| Compound | Space group | System | Method | Result |
|---|---|---|---|---|
| rhombohedral LaAlB₂O₆ | R-3 | - | r2SCAN meta-GGA | density 4.47 g/cm³; energy above competing phases 9 meV/atom; cohesive energy 6.84 eV/atom |
| rhombohedral IrBiF₆ | R-3m | - | r2SCAN meta-GGA | density 8.72 g/cm³; energy above competing phases 117 meV/atom; cohesive energy 3.79 eV/atom |
| orthorhombic Sn₅Rh₃La₂ | Ibam | - | r2SCAN meta-GGA | density 8.61 g/cm³; energy above competing phases -16 meV/atom; cohesive energy 4.84 eV/atom; states at Fermi level 0.48 per eV per atom |
| Zr2CO2 | P-3m1 | - | r²SCAN+rVV10 | density 6.30 g/cm³; cohesive energy 7.63 eV/atom |
| Rb2PdI5 | C2/m | - | r2SCAN meta-GGA | density 4.34 g/cm³; energy above competing phases 14 meV/atom; cohesive energy 2.46 eV/atom |
| monoclinic Cs₃I₃O₈ | Cm | - | r²SCAN+rVV10 | density 5.17 g/cm³; energy above competing phases 74 meV/atom; cohesive energy 3.16 eV/atom |
| tetragonal TaHoBa₂O₆ | I4/m | - | HSE06 hybrid DFT | density 7.97 g/cm³; energy above competing phases -67 meV/atom |
| orthorhombic WVTlO₆ | Ima2 | - | r2SCAN meta-GGA | density 6.68 g/cm³; energy above competing phases 6 meV/atom; cohesive energy 5.73 eV/atom |
| cubic BiNaCs₂ | Fm-3m | - | r²SCAN+rVV10 | density 4.32 g/cm³; energy above competing phases 252 meV/atom; cohesive energy 1.59 eV/atom; states at Fermi level 0.08 per eV per atom |
| tetragonal Nb₂MgSi₂ | P4/mbm | ISPIN = 1 | r2SCAN meta-GGA | density 5.52 g/cm³; cohesive energy 5.25 eV/atom; states at Fermi level 0.59 per eV per atom |
| monoclinic RhNi₃Li₂O₆ | C2/m | - | r²SCAN+U | density 5.93 g/cm³; energy above competing phases 19 meV/atom |
| hexagonal Ir₄NiGd | P6₃/mmc | - | r2SCAN meta-GGA | density 16.42 g/cm³; energy above competing phases 51 meV/atom; cohesive energy 6.56 eV/atom; states at Fermi level 0.89 per eV per atom |